DFT results

r2SCAN+rVV10 run on a free-standing (-101) film of 8 cation layers cut from monoclinic (P21/c) ZrO2, with 2 × (O replaced by 2 F) on each face per 35 Å² cell (remark: not checked against measurements; the k-mesh can miss a band edge) finished: mean IE of the two faces = 8.63 eV, depth of the conduction band minimum below the vacuum level, averaged over both faces = 4.32 eV, calculated E_gap (counting any surface states) = 4.31 eV
r2SCAN+rVV10 run on m-HfO2 (011) slab in vacuum (P21/c, 8 cation layers), H2O coverage of 1 per 37 Å² on each side (remark: not checked against measurements; sensitive to the arrangement of H; the k-mesh can miss a band edge) finished: mean IE of the two faces = 6.22 eV, depth of the conduction band minimum below the vacuum level, averaged over both faces = 1.54 eV, calculated E_gap (counting any surface states) = 4.69 eV
one-shot HSE06 on r2SCAN+rVV10 orbitals and geometries run on a free-standing (100) film of 6 cation layers cut from antipolar orthorhombic (Pbca) Hf0.5Zr0.5O2, indexed on a 10.0 × 5.2 × 5.1 Å cell, Hf and Zr in alternate planes, bare (remark: not checked against measurements; the k-mesh can miss a band edge) finished: mean IE of the two faces = 8.15 eV, depth of the conduction band minimum below the vacuum level, averaged over both faces = 2.79 eV, calculated E_gap (counting any surface states) = 5.35 eV
one-shot HSE06 on r2SCAN+rVV10 orbitals and geometries run on unsupported 10-cation-layer slab model of the rutile (P42/mnm) TiO2 (001) surface, clean film held at -2% biaxial lattice strain (remark: not checked against measurements; the k-mesh can miss a band edge) finished: ionisation potential referenced to the higher of the two faces' vacuum levels = 7.08 eV, ionization potential (IP) at the face with the lower vacuum level = 7.07 eV
HSE06 on r2SCAN+rVV10 geometries run on free-standing wurtzite (P6_3mc) AlN(0001) slab with 6 cation layers, (2×2) surface cell of 33 Å², F⁻ added to the positive face and H⁺ to the negative face, 2 of each (remark: not checked against measurements; sensitive to the arrangement of H; the k-mesh can miss a band edge) finished: ionisation potential at the positive polar surface = 6.06 eV, ionization potential (IP) of the negative polar face = 5.56 eV, electron affinity E_vac − E_C on the side with positive bound polarization charge = 4.27 eV, electron affinity (EA) on the face with negative polarisation charge = 3.77 eV, calculated E_gap (counting any surface states) = 1.79 eV
HSE06 on r2SCAN+rVV10 geometries run on a free-standing (100) film of 2 cation layers cut from θ (C2/m) Al2O3, indexed on a 11.8 × 2.9 × 5.6 Å cell, bare (remark: this method missed its lab check; the k-mesh can miss a band edge) finished: ionization energy (IE) from the bulk VBM to the mean vacuum level of the two faces = 7.89 eV